Simulation summary

Compound, Symmetry, System, Theory, Remark, Defect formation energy [eV]
Ti₂AlC, R-3m, "neutral titanium antisite on the aluminum site, relative to the pure elements, supercell of 28 atoms", r2SCAN+D3(BJ)-ATM, -, 1.09
CaSO₄, I4₁/a, "neutral native oxygen interstitial, relative to the pure elements, supercell of 24 atoms", DFT (PBEsol), -, 2.28
InB₄PSb₄, I-4, "neutral native indium interstitial, relative to the pure elements, supercell of 30 atoms", LAK, doubtful: it includes the strain energy of another functional's geometry, 5.58
Li2MgZnN2, R3m, "neutral Li vacancy (site 1 of 2), 24-atom cell, from the pure elements", rMS-RPBEl, -, 1.84
Pt2AgTe3, P-3m1, "neutral Te interstitial, 36-atom cell, from the pure elements", DFT (r2SCAN), doubtful: a label or description may not fit the structure that was computed, 0.71
Mg₂CdZn₂Se₅, P1, "neutral selenium vacancy defect (next to 4 Mg), relative to the pure elements, supercell of 30 atoms", hybrid DFT (HSE06), doubtful: it includes the strain energy of another functional's geometry, 4.18
K3Ta2FeO9, P-3m1, "neutral Fe-on-Ta antisite, 30-atom cell, from the pure elements", TM, doubtful: it includes the strain energy of another functional's geometry, 8.06
Sr₂CaZn₉, C2/m, "neutral zinc vacancy defect (site 1 of 3), relative to the pure elements, supercell of 36 atoms", DFT (PBEsol), -, 1.13
Cu₄InSb, F-43m, "neutral copper antisite on the indium site, relative to the pure elements, supercell of 24 atoms", r2SCAN+rVV10+SOC, doubtful, 0.05
Sc₆ReO₁₂, R-3, "neutral scandium vacancy defect, relative to the pure elements, supercell of 38 atoms", SevenNet-0 (machine-learned potential), -, 9.52
Rh₃Pd, I4/mmm, "neutral palladium vacancy defect, Pd-rich limit, 32-atom supercell", SevenNet-l3i5 (machine-learned potential), -, 0.83
Ge2Si3C2, Cm, "neutral Ge vacancy (site 3 of 4), 42-atom cell, from the pure elements", DFT (PBEsol), -, 4.28
Hf₂TaS₂Se₄, P3m1, "neutral sulfur vacancy defect (next to 3 Ta), relative to the pure elements, supercell of 36 atoms", mBEEF, doubtful: it includes the strain energy of another functional's geometry, 1.76
CaMg14Zr, P4/mmm, "neutral Ca-on-Mg antisite (site 4 of 5), 32-atom cell, from the pure elements", DFT (r2SCAN), -, 0.30
PtPd₁₂Bi₃, P4/mmm, "neutral platinum antisite on the bismuth site (site 2 of 2), relative to the pure elements, supercell of 32 atoms", PET-OMAD-S (machine-learned potential), -, 0.90
Mg4Rh2AuCu, R-3m, "neutral Mg vacancy (8-fold site), 32-atom cell, from the pure elements", r2SCAN+SOC, doubtful: it includes the strain energy of another functional's geometry, 2.32